DFT results

MoIr3Al2 (P4/mmm) by DFT (r2SCAN) → CIE 1976 lightness 80, CIELAB a* -2, b* coordinate in CIELAB colour space 5, metric chroma C*$_{ab}$ 6
AlPd$_2$Sc (P6$_3$/mmc, #194) by DFT (r2SCAN) → CIE 1976 lightness 68, CIELAB a* 11, b* coordinate in CIELAB colour space -8, metric chroma C*$_{ab}$ 13
AgCuZn$_6$ (P-6m2, #187) by DFT (r2SCAN) → CIE 1976 lightness 83, CIELAB a* -3, b* coordinate in CIELAB colour space -7, metric chroma C*$_{ab}$ 8
Cu$_2$Mg$_2$Pd$_3$ (C2/m, #12) by DFT (r2SCAN) → CIE 1976 lightness 81, CIELAB a* 0.00, b* coordinate in CIELAB colour space 4, metric chroma C*$_{ab}$ 4
CaLa2Zn4Si4 (Immm) by DFT (r2SCAN) → CIE 1976 lightness 77, CIELAB a* -2, b* coordinate in CIELAB colour space 1, metric chroma C*$_{ab}$ 2
NiRh$_5$Zn$_4$ (P4/mmm, #123) by DFT (r2SCAN) → CIE 1976 lightness 80, CIELAB a* -1, b* coordinate in CIELAB colour space 0.00, metric chroma C*$_{ab}$ 1
SrCaZn4 (F-43m) by DFT (r2SCAN) → CIE 1976 lightness 87, CIELAB a* 6, b* coordinate in CIELAB colour space 2, metric chroma C*$_{ab}$ 6
Br$_2$Pu (P-3m1, #164) by r2SCAN+rVV10 → CIE 1976 lightness 40, CIELAB a* 11, b* coordinate in CIELAB colour space 5, metric chroma C*$_{ab}$ 12